Calculated properties

CsCl-type ruthenium aluminide by HISS -> electronic density of states near the Fermi level (within about 0.4 eV) 0.561 states/eV per atom
orpiment (arsenic trisulfide) in No. 14, bromine substitutional on sulfur (site 1 of 3), 8.33% Br by HSE06+D3(BJ) -> calculated largest energy gap near the Fermi level 1.098 eV, calculated gap between the highest occupied and lowest unoccupied levels 0.000 eV; vs experiment: undoped As2S3 (monoclinic, P21/c): band gap = 2.5 eV